DFT results

1. Pb5MgSe3Te3 (P3m1): EV93 electron effective mass m* 0.25 m₀